{"compound": "a-InGaZnO4 obtained at a quenching rate of 270 K ps⁻¹", "system": "O atom (bonded to 1 In and 3 Zn; 3.08 Å from the defect) at an O vacancy holding one H (charge +1; as H on metal; the missing O was bonded to 1 In and 2 Ga; nearest metals Ga at 1.8 Å, Ga at 2.0 Å, In at 2.5 Å, In at 3.2 Å and Zn at 3.2 Å)", "method": "LAK on r2SCAN geometries", "remark": "such values missed their lab check; a learned potential made the glass; includes a lasting rearrangement of the glass", "quadrupole coupling C_Q of ¹⁷O [MHz]": 3.92}
{"compound": "a-InGaZnO (In:Ga:Zn = 3:2:1)", "system": "O atom (bonded to 3 In and 1 Ga; 3.21 Å from the defect) at an O vacancy (charge +2; the missing O was bonded to 2 In and 1 Ga; nearest metals In at 2.0 Å, In at 2.4 Å, Ga at 2.6 Å, Ga at 3.0 Å and Ga at 3.4 Å)", "method": "r²SCAN", "remark": "not checked against measurements; a learned potential made the glass; without the cell's charged background, about 0.2 eV higher per unit of positive charge; with the core hole its sign may differ", "initial-state O 1s binding-energy shift (relative to its element's mean in the defect-free film) [eV]": 0.22, "initial-state O 1s binding-energy shift (relative to the same atom without the defect) [eV]": -0.09}
{"compound": "one Mg atom on free-standing graphene with a divacancy", "method": "HSE06+rVV10 on r2SCAN+rVV10 geometries", "remark": "not checked against measurements; a trap on the path costs more to leave; leaving the opening costs more", "barrier to pass through the sheet from where it lands [eV]": 0.29}
{"compound": "surface decomposition of Ru(CH2CHCHCH)* to Ru* + CH2CHCHCH* over Ru(0001)", "method": "r2SCAN+rVV10//rev-vdW-DF2", "remark": "the same calculation in rev-vdW-DF2 missed its lab check", "activation barrier from the adsorbed reactant [eV]": 0.60}
{"compound": "bare (0001) surface of α-Al2O3", "system": "Cl atom (bonded to Al, and to Al of the surface) of intact adsorbed AlMe2Cl, at a coverage of 0.73/nm²", "method": "HSE06 ΔSCF on r2SCAN+rVV10 geometries", "remark": "its lab check passed, but had no case like this", "core-level Cl 2p3/2 binding energy (from the vacuum level of the adsorbate-free surface, calibrated to one measured line) [eV]": 204.87}
{"compound": "amorphous SiO2 with 4.1 OH per nm²", "system": "reaction O-H* + SiMe3(OEt) → O-SiMe3* + EtOH (first ligand exchange), 1.45 nm² cell", "method": "transition-state theory on r2SCAN+rVV10", "remark": "this method missed its lab check on barriers; one patch of a glass that a learned potential made", "log10 of the rate constant of crossing the barrier in s⁻¹ (from the adsorbed state, 100 °C)": -6.4, "log10 of the rate constant of crossing the barrier in s⁻¹ (from the adsorbed state, 200 °C)": -2.6, "log10 of the rate constant of crossing the barrier in s⁻¹ (from the adsorbed state, 300 °C)": -0.1, "log10 of the rate constant of crossing the barrier in s⁻¹ (from the adsorbed state, 400 °C)": 1.7}
{"compound": "bare copper(111)", "system": "reaction [C5H7O2]* + Zr(NMe2)4 → NMe2* + [C5H7O2]Zr(NMe2)3* (Zr(NMe2)4 = tetrakis(dimethylamido)zirconium) at a full inhibitor layer of acetylacetone (enol) (bound by Hacac → C5H7O2* + ½ H2; 2.7 per nm²), less one molecule per cell,, slab cell with a surface area of 1.48 nm²", "method": "optB88-vdW//r2SCAN+rVV10", "remark": "not checked against measurements; from a constrained structure, not a true saddle", "transition-state energy (relative to the separated reactants) [eV]": -1.59}
{"compound": "gaseous GeCl2(PH3)", "system": "name: dichloro(phosphine)germanium", "method": "ωB97M-V//ωB97X-D3(BJ)", "Cl 3p share of the orbital emptied by vertical ionization [%]": 39, "Ge 4s share of the orbital emptied by vertical ionization [%]": 26, "Ge 4p share of the orbital emptied by vertical ionization [%]": 21, "P 3p share of the orbital emptied by vertical ionization [%]": 8, "root-mean-square radius of the orbital emptied by vertical ionization [Å]": 2.1}
{"compound": "dissociation of adsorbed CH3OH into adsorbed CH3O and an adsorbed H atom on Ni-terminated δ-Ni2Si(100) (axes b < a < c)", "method": "harmonic transition-state theory on RPBE//rev-vdW-DF2", "log10 of the forward rate constant in s⁻¹ (200 °C)": 2.3, "log10 of the forward rate constant in s⁻¹ (300 °C)": 4.1, "log10 of the forward rate constant in s⁻¹ (400 °C)": 5.4, "log10 of the backward rate constant in s⁻¹ (300 °C, per site at unit coverages)": 2.9, "log10 of the reaction probability per collision from the gas (300 °C)": -9.6}
{"compound": "hydroxylated bixbyite Y2O3(111) (3.1 bridging OH per nm²) with adsorbed N2H4", "system": "undissociated, 0.52 molecules/nm²", "method": "ωB97M-V//r2SCAN+rVV10", "remark": "not checked against measurements", "adsorption energy (negative if bound) [eV]": -1.27}
{"compound": "aqueous conversion of [HfF(H2O)7]³⁺ (dodecahedral, singlet) to [HfF(H2O)8]³⁺ (tricapped trigonal prismatic, singlet)", "system": "any H2O consumed or released counted as liquid water", "method": "LC-ωPBE-D3(BJ)/SMD//B3LYP-D4 with no outer waters", "remark": "not checked against measurements", "standard Gibbs energy change at 25 °C [kJ/mol]": 31.3}
{"compound": "polar orthorhombic (Pca21) HfO2 with Sc on 12.5% of the cation sites and F on 6.25% of the anion sites", "system": "stress-free, one quasi-random Hf28Sc4O60F4 cell, uniform polarization reversal through the tetragonal structure", "method": "r²SCAN", "remark": "not checked against measurements; the tetragonal structure is distorted", "switching barrier [meV per formula unit]": 85.4, "energy of the reversed state relative to the start, with the dopants left in place [meV per formula unit]": 4.7, "spontaneous polarization (half the charge switched along c) [μC/cm²]": 47.8}